Calculated properties

Q: What does r²SCAN+rVV10 give for Sb2Te3 [R-3m, No. 166] (tetradymite structure, (0001)[1-100] shear, other stresses relaxed)?
A: The gap between the layers (at 7% shear strain) is 3.131 Å.